First-principles data

When gaseous NbCl4(OiPr) (name: tetrachloro(isopropoxo)niobium) is calculated with ωB97X-D3(BJ), the shortest central atom–ligand distance d(Nb–Cl) is 2.270 Å, the max. central atom-ligand distance d(Nb-Cl) is 2.332 Å, the r(Nb-O) is 1.822 Å, the minimum bond angle θ(Cl–Nb–Cl) is 86 degrees, the max. bond angle Cl-Nb-Cl is 122 degrees and the minimum bond angle θ(Cl–Nb–O) is 85 degrees.